Computed values

At the r2SCAN level, Sr2ScNbO6 (C2/m) shows a theoretical E_gap of 3.46 eV.
At the AM05+SOC level, Mo4Fe (I4/m, #87) shows a density of states N(E) averaged over approximately EF ± 0.2 eV of 0.815 states/eV per atom, a largest atomic spin magnetic moment of 2.245 μ_B and a maximum magnitude of the site-projected orbital moment of 0.082 μ_B.
According to r2SCAN, Ag4Y3SbO4S4 (I4mm, #107) has a theoretical E_gap of 1.79 eV.
According to LAK, Hf4MgN2Te (P-6m2) has a density of states N(E) averaged over approximately EF ± 0.2 eV of 0.425 states/eV per atom.